DFT results

Cl on the Si site at the (110) twin boundary in MnP-type NiSi, lowest-energy site, one solute atom per 0.68 nm²; r2SCAN; shortest Cl-Ni distance from the solute: 2.25 Å; shortest Cl-Si distance from the solute: 2.83 Å; Bader partial charge of the Cl impurity atom: -0.58 e; Voronoi volume of the Cl solute: 14.0 Å³